DFT results

- TaAlO4 [I4_1md, No. 109]: HSE06 hybrid DFT theoretical band gap 4.35 eV
- delafossite CuLaO2 [R-3m, No. 166]: HSEsol theoretical band gap 3.85 eV
- CuIn2Se3Cl [Cm]: HSE06+D3 theoretical band gap 1.30 eV
- In8Au5Cs2 [P3m1, No. 156]: r2SCAN meta-GGA theoretical band gap 0.00 eV
- NaNi3O6 [C2/m]: r2SCAN+U theoretical band gap 0.87 eV
- TiZn2Sn [P4/mmm]: r2SCAN meta-GGA theoretical band gap 0.00 eV
- Cd2Si3Se7S [Cm]: HSE06 hybrid DFT theoretical band gap 2.88 eV
- SiSe2 [I-42d]: HSE06 hybrid DFT theoretical band gap 3.28 eV; vs expt.: SiSe2 (phase not stated): band gap = 2.4 eV
- layered LiCoO2 [R-3m]: DD-r2SCANH theoretical band gap 4.42 eV
- NO2F [C2/c, No. 15]: HSE06 hybrid DFT theoretical band gap 6.56 eV
- CsRbHfWB2O9 [Cc]: HSE06 hybrid DFT theoretical band gap 5.70 eV
- MoO2 [P63/mmc]: HSE06 hybrid DFT theoretical band gap 1.17 eV
- BeCd2HgTe4 [I-42m, No. 121]: G0W0 with spin-orbit coupling theoretical band gap 1.48 eV
- Al3AuFe3Cs4H18 [R3, No. 146]: r2SCAN+rVV10 theoretical band gap 1.11 eV
- SnGeO4 [P21/c]: DD-r2SCANH with spin-orbit coupling theoretical band gap 4.18 eV
- Zr2ScTlSe6 [R-3, No. 148]: HSE06 hybrid DFT theoretical band gap 1.35 eV